Calculated properties

At the DFT (r2SCAN) level, SrCu₄Al₄ in I4/m shows a spectral reflectance R(λ) at 450 nm of 61 %, a spectral reflectance R(λ) at 550 nm of 64 %, a spectral reflectance R(λ) at 633 nm of 62 % and a spectral reflectance R(λ) at 650 nm of 61 %.
At the DFT (r2SCAN) level, CrRu2Ir in P4/mmm shows a spectral reflectance R(λ) at 450 nm of 67 %, a spectral reflectance R(λ) at 550 nm of 66 %, a spectral reflectance R(λ) at 633 nm of 65 % and a spectral reflectance R(λ) at 650 nm of 65 %.